TASK run on chalcopyrite magnesium germanium phosphide, [001] axis strained uniaxially by +0.8% finished: theoretical minimum vertical band gap = 2.408 eV [experiment: unstrained MgGeP2 (sphalerite, F-43m): band gap 2.0 eV]
rVV10 run on Sn2Ge2Se2STe (Pm, monoclinic) finished: E_form = -0.32 eV/atom
M06-SX run on Mg2Zn3Se4Te (R3m, rhombohedral) finished: theoretical energy gap = 1.66 eV
DFT (r2SCAN) run on AgZn2InO4 (I-42m, tetragonal), [110] axis strained uniaxially by -2% finished: a-axis lattice constant = 4.706 Å, c = 9.886 Å, theoretical density = 6.333 g/cm3, nearest-neighbor distance averaged over all atoms = 2.028 Å, minimum first-shell distance around In = 2.066 Å, longest In bond length in the first coordination shell = 2.069 Å
DFT (r2SCAN) run on Ca2Fe4B4ON (Cmmm) finished: lowest zone-center optical phonon frequency (negative if imaginary) = 35.34 cm-1
hybrid DFT (HSE06) run on K4Li4SeSTe2 (I4mm, tetragonal) finished: E_form = -1.25 eV/atom
hybrid DFT (HSE06) run on Li4CuNI2 (Immm, orthorhombic) finished: E_form = -0.84 eV/atom
HISS run on TiPt8 (I4/mmm, tetragonal) finished: density of states N(E) averaged over approximately E_F ± 0.2 eV = 0.692 states/eV per atom
PET-OMat-S (machine-learned potential) run on SrSn5Te6 (C2/m, monoclinic) finished: polycrystalline shear modulus in the Voigt-Reuss-Hill approximation = 18.82 GPa, Young's modulus E in the Hill approximation = 48.15 GPa, VRH Poisson's ratio = 0.279, v_L (polycrystal) = 3.231 km/s, speed of sound (shear waves, polycrystal) = 1.789 km/s, Debye temperature derived from elastic moduli = 183.1 K
DFT (r2SCAN) run on CaCu2SiTe4 (I-42m, tetragonal) finished: cell volume per atom = 29.5 Å3/atom
DFT (LDA) run on TiMoCN (P31m, trigonal) (remark: doubtful: it includes the strain energy of another functional's geometry) finished: E_form = -0.81 eV/atom
HISS run on In3Ga4Sb7 (R3m, rhombohedral) finished: theoretical minimum vertical band gap = 0.417 eV
DFT (r2SCAN) run on IrRh3 (P-6m2, hexagonal) finished: basal-plane ρλ = 4.493 10⁻¹⁶ Ω m², product of resistivity and electron mean free path along the c direction = 2.991 10⁻¹⁶ Ω m²
HISS run on RaS2 (C2/c, monoclinic), +0.8% equibiaxial strain in (001) finished: cell volume per atom = 32.0 Å3/atom
CAM-B3LYP+SOC run on YLu2F3Br6 (C2/m), +1% uniaxial strain along [001] finished: theoretical minimum vertical band gap = 8.068 eV
PET-OMat-S (machine-learned potential) run on Co3In2Ge (Cmmm, orthorhombic) finished: B_0 = 124 GPa
DFT-PBEsol run on Cu3Al (Immm), on the lattice of Au3Al finished: nearest-neighbor distance averaged over all atoms = 2.765 Å, mean distance between the copper site and the 12 closest atoms = 2.871 Å
DFT (LDA) run on Rb2InBiI6 (R3, rhombohedral), under 1 GPa pressure finished: lowest zone-center optical phonon frequency (negative if imaginary) = 18.78 cm-1
DFT (LDA) run on Pt2Cd (P-3m1, trigonal) finished: density of states N(E) averaged over approximately E_F ± 0.2 eV = 0.527 states/eV per atom, ⟨v_F⟩ = 6.253 10⁵ m/s
DFT-PBEsol run on HgZn3S2Se2 (P3m1, trigonal) (remark: doubtful) finished: static dielectric constant κ = 12.0
MACE-MPA-0 (machine-learned potential) run on ErNbAl4 (F-43m) finished: cell volume per atom = 17.8 Å3/atom
rVV10 run on Nb3Se2Te4 (P3m1, trigonal), under 1 GPa pressure (remark: without LO-TO splitting) finished: highest optical phonon frequency at Γ = 264 cm-1
HSE06+D3(BJ) run on ZrPt3S8 (P-3m1) finished: cell volume per atom = 18.7 Å3/atom
rVV10 run on Ca2AsPS6 (R3, rhombohedral) finished: lowest zone-center optical phonon frequency (negative if imaginary) = 42.15 cm-1